Calculated properties

## GaGe2Sb (I-42d, tetragonal), start: HSE06
G0W0@HSE06 with spin-orbit coupling results
G0W0 class margin: 0.32 eV
signed inversion gap at the G0W0 level (negative when bands are inverted): 0.32 eV